{"compound": "orthorhombic TiSnS4", "space_group": "#17", "system": "neutral point defect S(Sn), supercell of 24 atoms", "method": "HSE12", "theoretical width of the largest electronic gap close to EF [eV]": 1.787, "theoretical occupied-unoccupied gap [eV]": 1.787}
{"compound": "monoclinic yttrium oxyorthogermanate (Y2GeO5)", "space_group": "#15", "method": "vdW-DF3-opt2", "theoretical width of the largest electronic gap close to EF [eV]": 4.031, "theoretical occupied-unoccupied gap [eV]": 4.031}
{"compound": "rhombohedral ScInAl2N4", "space_group": "#166", "method": "optB86b-vdW", "theoretical width of the largest electronic gap close to EF [eV]": 1.355, "theoretical occupied-unoccupied gap [eV]": 1.355}
{"compound": "monoclinic hafnium trisulphide (HfS3)", "space_group": "#11", "system": "point defect Ti(Hf), 1-in-8 replacement", "method": "mTASK", "theoretical width of the largest electronic gap close to EF [eV]": 1.844, "theoretical occupied-unoccupied gap [eV]": 1.844, "lab value": "undoped HfS3 (ZrSe3 type, P21/m): optical gap 2.8 eV (optical absorption)"}